Simulation summary

Within DFT (PBEsol), Hf substituting for La in rhombohedral LaAlO3 [R-3c] (1 in 8) is found to have an a of 5.334 Å, a length of lattice vector c of 13.06 Å, an average distance from the dopant site to its 12 nearest neighbors of 2.607 Å and a volumetric strain based on volume per atom of -0.625 %.

AsP [C2, monoclinic] was studied in PBE+D3(BJ), where its a equals 10.53 Å, its unit cell dimension b equals 10.68 Å, its length of lattice vector c equals 4.172 Å, its ρ equals 4.495 g/cm3, its mean nearest-neighbour distance equals 2.313 Å and its lattice angle β of the conventional cell equals 90.41 degrees.

Within DFT (PBEsol), a Cl substitutional on O (site 5 of 5) in VNbO5 [Cc, monoclinic] (on 1 of 20 sublattice sites) is found to have an a of 12.63 Å, a unit cell dimension b of 4.795 Å, a length of lattice vector c of 5.516 Å, an average distance from the dopant site to its 2 nearest neighbors of 2.376 Å and a volumetric strain based on volume per atom of 3.988 %.

Within DFT (PBEsol), CrMoC2 [P63/mmc, hexagonal] is found to have an a of 2.795 Å and a length of lattice vector c of 10.87 Å.

Within DFT (PBE), ZnTlY3P4 [P-43m, cubic] is found to have an a of 6.479 Å, a ρ of 4.032 g/cm3, a mean nearest-neighbour distance of 2.639 Å and a mean P–neighbor distance (4 nearest neighbors) of 2.663 Å.

A Na substitutional on Zr in InCo2Zr2 [P4/mbm, tetragonal] (12.5% Na substitution) was studied in DFT (PBE), where its a equals 7.134 Å, its length of lattice vector c equals 3.386 Å, its average distance from the dopant site to its 6 nearest neighbors equals 2.824 Å and its volumetric strain based on volume per atom equals 0.761 %.

A Cd substitutional on Al in ordered Sc0.75Al0.25N [R-3m, rhombohedral] (on 1 of 4 sublattice sites) was studied in DFT (r2SCAN), where its a equals 3.155 Å, its length of lattice vector c equals 30.56 Å, its average distance from the dopant site to its 6 nearest neighbors equals 2.285 Å and its volumetric strain based on volume per atom equals 2.975 %.

A N substitutional on O (site 3 of 3) in silica (SiO2) [Ima2, orthorhombic] (4.17% N substitution) was studied in DFT (PBEsol), where its a equals 9.926 Å, its unit cell dimension b equals 8.571 Å, its length of lattice vector c equals 5.117 Å, its average distance from the dopant site to its 2 nearest neighbors equals 1.699 Å and its volumetric strain based on volume per atom equals 0.420 %.

A N substitutional on C (site 1 of 2) in 4H-silicon carbide ((0001)-oriented, in-plane biaxial strain of -1.6%, 1 of 16 sites doped) was studied in DFT (PBEsol), where its a equals 3.030 Å, its length of lattice vector c equals 10.08 Å, its average distance from the dopant site to its 4 nearest neighbors equals 1.900 Å and its volumetric strain based on volume per atom equals -0.324 %.

ordered In0.5Ga0.5Te0.25Se0.75 [P3m1, trigonal] was studied in PBE+D3(BJ), where its a equals 3.960 Å, its length of lattice vector c equals 16.74 Å, its ρ equals 5.359 g/cm3, its mean nearest-neighbour distance equals 2.604 Å and its mean Te–neighbor distance (3 nearest neighbors) equals 2.796 Å.

A P substitutional on C in PbGeCSi [R3m, rhombohedral] (25% P substitution) was studied in DFT (PBE), where its a equals 3.967 Å, its length of lattice vector c equals 19.39 Å, its average nearest-neighbor distance at the doped site equals 2.237 Å and its volumetric strain based on volume per atom equals 7.503 %.

Within DFT (PBEsol), a film with its surfaces parallel to the (001) planes of GaAu (thickness t ≈ 13 Å) is found to have an a of 3.642 Å, a unit cell dimension b of 6.077 Å, a mean nearest-neighbour distance of 2.604 Å and a z_max − z_min of the atomic positions of 11.33 Å.